First-principles data

[PBE0-D3(BJ)/SMD//B3LYP-D4] the aqueous cleavage of the Si-O bond of SiF3-OSi(NH2)3 (a cluster model of silicon oxynitride) by HF, 3 further explicit waters, etchant at 1 mol/L, associative path (remark: this method missed its lab check; no saddle was found, so a constrained structure stands in for it; in ωB97M-V/SMD it lies below a neighboring minimum, so is no barrier from that side): activation free energy from the separated reactants to the first transition state (Si–O bond formation) at 25 °C = 7.0 kJ/mol
[ωB97M-V/C-PCM//B3LYP-D4] aqueous Ge-O scission with HF2⁻ as the etching species (GeH2(SiH3)-OH cluster for SiGe), with 3 extra explicit water molecules and 1 M etchant, via an associative route (remark: this method missed its lab check; no saddle was found, so a constrained structure stands in for it): activation free energy from the separated reactants to the first transition state (Ge–F bond formation) at 25 °C = 60.5 kJ/mol, Gibbs energy ΔG of the Ge–O bond-breaking transition state TS3 at 25 °C referenced to infinitely separated reactants = 34.9 kJ/mol
[DLPNO-CCSD(T)/CBS//B3LYP-D4 plus ωB97M-V/SMD solvation] Si–C bond cleavage by aqueous F⁻ in the low-k organosilicate cluster model SiF3-CH3, with 2 extra explicit water molecules and 1 M etchant, via an associative route (remark: this method missed its lab check; no saddle was found, so a constrained structure stands in for it; in ωB97M-V/SMD it lies below a neighboring minimum, so is no barrier from that side): activation free energy from the separated reactants to the first transition state (Si–F bond formation) at 25 °C = 31.8 kJ/mol
[LC-ωPBE-D3(BJ)/SMD//B3LYP-D4] Si–O bond cleavage in SiH2(OSiH3)–OSiH3 (hydrogen silsesquioxane cluster model) by F⁻ in aqueous solution, with 3 extra explicit water molecules and 1 M etchant, via an associative route (remark: this method missed its lab check; no saddle was found, so a constrained structure stands in for it): activation free energy from the separated reactants to the first transition state (Si–F bond formation) at 25 °C = 119.3 kJ/mol, ΔG of TS2 vs. separated reactants (Si–O cleavage, 25 °C) = 75.4 kJ/mol